Calculated properties

formula; symmetry; case; method; remark; result
monoclinic gallia; -; Hf–Li complex (Hf_Ga–Li_Ga), charge 0, spin 1/2, on the Ga site with 6 O at a mean 2.00 Å and the Ga site with 6 O at a mean 2.00 Å, about C1 symmetry, nucleus: Ga with 4 O at 1.81 to 1.90 Å, 1.9 Å from the atom with the most spin; r2SCAN on HSE06 geometries; "the isotropic part lacks core polarization; in a test radical the isotropic part was over 25% off the all-electron value"; "isotropic hyperfine parameter a(⁶⁹Ga) -86.7 MHz; dipolar hyperfine coupling T(⁶⁹Ga) (A∥ = A_iso + 2T) 2.25 MHz"
amorphous Ga-Zn oxide (Ga:Zn = 1:2); -; "O atom (neighbours Ga at 1.87 Å (which has 4 O), Zn at 1.97 Å (4 O), Zn at 2.03 Å (4 O), Zn at 2.43 Å (5 O); 2.29 Å from the defect) at an O vacancy (charge +2; the missing O was bonded to 1 Ga and 2 Zn; nearest metals Zn at 2.0 Å, Ga at 2.0 Å, Zn at 2.2 Å, Ga at 3.2 Å and Zn at 3.2 Å)"; LAK with a full core hole on r2SCAN geometries; "such values missed their lab check; a learned potential made the glass; includes a lasting rearrangement of the glass"; "ΔE_onset (O K-edge XAS, relative to the same atom without the defect) 0.13 eV; centre-of-gravity shift of the O K-edge absorption spectrum with respect to the same atom in the defect-free cell -0.76 eV"
PbZrO3; Pbam; interstitial H; r2SCAN; this charge state isn't settled; Bader charge of the H atom in charge state -3 -0.52 e
zircon (ZrSiO4); -; vacancy–H complex (v_Zr–H_i), charge -1, atom: O with 1 O at 1.49 Å, 1 Si at 1.71 Å and 1 Zr at 2.39 Å, 2.3 Å from the defect; r2SCAN ΔSCF; "such values missed their lab check; less sure, as charge may have moved towards the hole"; "O 1s core-level shift relative to the perfect crystal 2.11 eV; screening contribution to the O 1s binding-energy shift with respect to the pristine crystal -0.17 eV"
amorphous indium zinc oxide with an atomic In:Zn ratio of 5:1; -; "O atom (bonded to 4 In; 3.09 Å from the defect) at an O vacancy holding two H (charge +2; as one H on metal and a hydroxyl; the missing O was bonded to 3 In; nearest metals In at 2.0 Å, In at 2.3 Å, In at 2.7 Å, Zn at 2.8 Å and In at 3.5 Å)"; r2SCAN; "such values missed their lab check; a learned potential made the glass"; "¹⁷O quadrupolar coupling constant C_Q -1.87 MHz; electric field gradient asymmetry parameter 0.82"
alpha-quartz silicon dioxide; P3_221, trigonal; N–Li complex (N_O–Li_i), M_tot = 1 μ_B at q = +1, M_tot = 0 μ_B at q = 0; DD-r2SCAN; -; "mass-weighted atomic displacement between the relaxed +1 and 0 charge states 1.94 amu^½ Å; max. atomic displacement, +1/0 0.22 angstrom"
indium(III) arsenide (InAs); F-43m, cubic; [221] tensile deformation with full transverse and shear relaxation; PBEsol; -; "true stress at 1% tensile strain 0.79 GPa; true stress at 2.5% tensile strain 1.95 GPa; true stress at 5% tensile strain 3.76 GPa; true stress at 7.5% tensile strain 5.39 GPa; true stress at 10% tensile strain 6.77 GPa; true stress at 12.5% tensile strain 7.87 GPa"
AlCl2* → AlCl* + Cl* on Rh(111) precovered with 9.9 × 10¹⁴ AlCl cm⁻²; -; lateral cell area: 1.01 nm²; RPBE//rev-vdW-DF2; "this method puts whole depositions too far uphill; an adsorbed state may be short-lived; the layer rearranges into a higher form than its reference, and a lower one may exist"; ΔE of reaction with adsorbates at infinite separation 3.68 eV